DFT results

crystal; space group; system; functional; near-Fermi-level density of states (DOS, window half-width ≈ 0.4 eV) [states/eV per atom]; spin polarization around the Fermi energy [%]; net spin magnetization integrated over the cell [μB]; highest spin moment of any atom [μB]
GdAl2Si2; P-3m1, No. 164; neutral antisite Si on the Al sublattice, 30-atom simulation cell; PBEsol; 0.698; -53.58; 41.95; 6.967